Calculated properties

crystal	symmetry	method	result
NbFeAl	Imma	r2SCAN	bare plasma frequency ω$_{pl}$ 2.02 eV; √⟨v_F²⟩ 1.92 ×10⁵ m/s; electrical resistivity times electron MFP 26.0 ×10⁻¹⁶ Ω m²; ω$_{p}$,min 1.84 eV; largest principal plasma frequency 2.18 eV; ρ × λ (best axis) 23.4 ×10⁻¹⁶ Ω m²
Ba$_{2}$Am(BO$_{3}$)$_{2}$	C2/m	r2SCAN	site-projected magnetic moment of Am 6.12 μ_B
Ba$_{2}$PoF$_{8}$	Imm2	r2SCAN shifted to the HSE06 gap	photon energy at which the direct absorption coefficient reaches 1 μm⁻¹ 6.61 eV; calculated onset energy in excess of the band gap E$_{g}$ 0.23 eV; photon energy at which the direct absorption coefficient reaches 10 μm⁻¹ 6.63 eV; direct optical absorption coefficient α at λ = 589 nm 0.00 per μm; ideal PCE at 0.5 μm absorber thickness (direct transitions only) 0.0 %
BaLaZn4	P6/mmm	r2SCAN	atomic volume 25 Å^3/atom
Sr3FeN3	P63/m	r2SCAN	average atomic basin volume of strontium from Bader analysis 20.1 Å3; average atomic basin volume of iron from Bader analysis 14.6 Å3; average atomic basin volume of nitrogen from Bader analysis 18.2 Å3
Tl$_{3}$NdTm$_{2}$Se$_{6}$	C2/m	r2SCAN+rVV10	energy separation ΔE to the next valence band 1.01 eV
Pb2CuUS5	Cmc21	r2SCAN	energy above the hull (EAH) 0.0 meV per atom; cohesive energy E$_{c}$ 4.29 eV/atom; volumetric mass density 6.76 g cm⁻³; SOC-corrected formation energy -0.941 eV/atom
InGa$_{7}$O$_{12}$	P$\bar{1}$	HSE06	calculated band gap including spin-orbit coupling 3.94 eV